| Formula | Symmetry | Functional | V/N [Å^3/atom] |
|---|---|---|---|
| RbAgAlF6 | C2 | LDA | 15.7 |
| ordered In0.2Ga0.8N | I-4 | r²SCAN | 12.1 |
| Zn3HgW2O8 | P1 | PET-MAD-S 1.6 (machine-learned potential) | 14.1 |
| LaZn2HgSi | I4mm | PET-OMat-S (machine-learned potential) | 20.8 |